First-principles data

Calculations on monoclinic Al2WO5 (C2, no. 5) with r²SCAN yield an E_form of -2.80 eV per atom. With vdW-DF-cx, we obtain for monoclinic KSbTeSe (P21/c, no. 14) an E_form of -0.57 eV per atom. Calculations on Ti4MnGaAl2 (Pmmm) with r²SCAN yield an E_form of -0.38 eV per atom. With r²SCAN, we obtain for NbMn4Al8 (I4/mmm) an E_form of -0.25 eV per atom. With r²SCAN, we obtain for Cr5Ge (I4/mmm) an E_form of 0.02 eV per atom. With r2SCAN+rVV10, we obtain for GeS3 (C2221) an E_form of -0.27 eV per atom. With r2SCAN+rVV10, we obtain for orthorhombic Sn2IrO6 (Pbcn, no. 60) an E_form of -1.53 eV per atom. Calculations on TiCo2Be (Fm-3m) with GGA-PBEsol yield an E_form of -0.46 eV per atom.